the 90.0°[110] (-1 1 0)/(0 0 -1) ATGB in fcc Cu was studied in DFT-PBEsol (remark: not checked against measurements), where its GBE equals 0.71 J/m^2.

hcp-Hf symmetric tilt GB, GB plane (10-11), tilt axis [1-210] was studied in DFT-PBEsol (remark: the same calculation in r2SCAN missed its lab check; sensitive to the k-points), where its grain boundary formation energy equals 0.165 J/m^2.

the [1-10] asymmetric tilt Σ3 (110)/(114) GB of Ge (diamond structure) was studied in DFT-r2SCAN (remark: not checked against measurements; may depend on the cell's size), where its grain boundary formation energy equals 0.405 J/m^2 and its interfacial excess volume per unit area equals 0.07 Å.

the Σ25 (534)[11-2] symmetric tilt grain boundary in CsCl-type RhAl was studied in RPBE (remark: not checked against measurements), where its grain boundary formation energy equals 1.381 J/m^2.

the Σ51 (551)[1-10] symmetric tilt grain boundary in diamond-cubic C was studied in DFT-HSE06 (remark: not checked against measurements), where its grain boundary formation energy equals 2.604 J/m^2.

the (301)/[010] symmetric tilt GB of rutile TiO2 was studied in DFT-r2SCAN (remark: not checked against measurements; may depend on the cell's size), where its grain boundary formation energy equals 0.169 J/m^2 and its interfacial excess volume per unit area equals 0.14 Å.

the Σ77 (8-23)[11-2] symmetric tilt grain boundary in fcc Rh was studied in DFT-PBEsol (remark: the same calculation in r2SCAN missed its lab check; a lower structure may exist; may depend on the cell's size), where its grain boundary formation energy equals 1.560 J/m^2.

Within RPBE, the Σ99 (771)[1-10] symmetric tilt grain boundary in fcc Al (remark: the same calculation in r2SCAN missed its lab check) is found to have a grain boundary formation energy of 0.341 J/m^2.

the Σ13 (510)[001] symmetric tilt grain boundary in bcc W was studied in DFT-PBEsol (remark: the same calculation in r2SCAN missed its lab check), where its grain boundary formation energy equals 2.357 J/m^2.

the asymmetric (-5 -3 4)/(-3 2 1) grain boundary with 31° misorientation in θ-CuAl2 was studied in DFT-r2SCAN (remark: not checked against measurements), where its GBE equals 0.49 J/m^2.

the Σ5 (740)/(810)[001] asymmetric tilt grain boundary in diamond-cubic Si was studied in DFT-r2SCAN (remark: not checked against measurements), where its grain boundary formation energy equals 0.434 J/m^2 and its interfacial excess volume per unit area equals 0.12 Å.

Within RPBE, the (116)[1-10] STGB in C11b WSi2 (remark: not checked against measurements) is found to have a grain boundary formation energy of 1.089 J/m^2.

Within DFT-PBEsol, the Σ21 (4-21)[11-2] symmetric tilt grain boundary in bcc Nb (remark: the same calculation in r2SCAN missed its lab check) is found to have a grain boundary formation energy of 1.289 J/m^2.

the Σ15 (5-12)[11-2] symmetric tilt grain boundary in fcc Ag was studied in DFT-r2SCAN (remark: this method missed its lab check), where its GBE equals 0.542 J/m^2 and its excess volume per unit interface area equals 0.35 Å.

the Σ11 (113)[1-10] symmetric tilt grain boundary in rock-salt HfN was studied in RPBE (remark: not checked against measurements), where its grain boundary formation energy equals 1.394 J/m^2.

the asymmetric 71° grain boundary (0 0 1)/(-2 0 1) in δ-Ni2Si was studied in DFT-PBEsol (remark: not checked against measurements), where its GBE equals 0.42 J/m^2.

the Σ3 (110) twist grain boundary in bcc Ta was studied in DFT-r2SCAN (remark: this method missed its lab check), where its GBE equals 0.273 J/m^2 and its excess volume per unit interface area equals 0.03 Å.

the asymmetric 43.1° grain boundary (3 -15 5)/(13 -9 3) (Σ37) in fluorite CoSi2 was studied in DFT-PBEsol (remark: not checked against measurements), where its GBE equals 1.1 J/m^2.

Within RPBE, the (31-43) twin boundary in WC-type TaN (remark: not checked against measurements; a lower structure may exist) is found to have a grain boundary formation energy of 2.972 J/m^2.

the Σ33 (714)[11-2] symmetric tilt grain boundary in CsCl-type NiAl was studied in DFT-PBEsol (remark: not checked against measurements), where its grain boundary formation energy equals 1.261 J/m^2.

the Σ75 (7-51)[11-2] symmetric tilt grain boundary in CsCl-type RuAl was studied in RPBE (remark: not checked against measurements; may depend on the cell's size), where its grain boundary formation energy equals 1.537 J/m^2.

the (102)/[010] symmetric tilt GB of rutile SnO2 was studied in DFT-PBEsol (remark: not checked against measurements), where its grain boundary formation energy equals 1.326 J/m^2.

the Σ5 (001) twist grain boundary in rock-salt ZrN was studied in DFT-PBEsol (remark: not checked against measurements), where its grain boundary formation energy equals 2.295 J/m^2.

Within DFT-PBEsol, the Σ5 (201) twin boundary in B20 CoSi (remark: not checked against measurements) is found to have a grain boundary formation energy of 1.504 J/m^2.